Simulation summary

compound & symmetry & system & functional & remark & defect formation energy [eV] \\
\hline
BaMg4Ge3 & P4/mmm & neutral Ge vacancy (8-fold site), 32-atom cell, from the pure elements & optB88-vdW & doubtful: it includes the strain energy of another functional's geometry & 2.14 \\
Sr$_{2}$CaPbS$_{4}$ & P2/m & Pb$_{\mathrm{Ca}}^{×}$, 32 atoms per supercell, pure elements as reference & DFT-LDA & doubtful: it includes the strain energy of another functional's geometry & 3.35 \\
Ca$_{2}$Pt$_{4}$Zn$_{3}$Ga & P-4m2 & Vac$_{\mathrm{Ca}}^{×}$, 30 atoms per supercell, pure elements as reference & PET-OMat-S (machine-learned potential) & - & 3.33 \\
ScZnVO$_{4}$ & Imma & Va$_{\mathrm{V}}^{×}$, 28 atoms per supercell, pure elements as reference & BEEF-vdW & doubtful: it includes the strain energy of another functional's geometry & 3.20 \\